Computed values

Crystal	Space group	System	Theory	Cubic-to-harmonic force ratio in percent at classical thermal displacements	Percentage share of four-phonon interactions in the scattering of heat-conducting phonons	Percent of lattice heat conduction due to interband phonon tunneling
cubic Ca4Al6O12S	I-43m, #217	at a temperature of 600 K	r²SCAN	21	22	30
tetragonal CaZnPF	P4/nmm, #129	at a temperature of 600 K	r²SCAN	30	16	13